Computed values

La5As3PSb in Cm by DFT (r2SCAN) (remark: doubtful: it includes the strain energy of another functional's geometry) → E_mix (ref. La5P4Sb and La5As4Sb, both C2/m) 1.782 meV atom⁻¹